Calculated properties

crystal & system & method & remark & γ$_{surf}$ [J/m2] \\
\hline
(11-20)-oriented hexagonal TaSi$_{2}$ surface & 5.6 Å thick & r2SCAN+SOC & doubtful: it includes the strain energy of another functional's geometry & 2.4 \\